Computed values

BeLi2GeS4 in I-42m by DFT-HSE06 → calculated band gap Eg 3.0 eV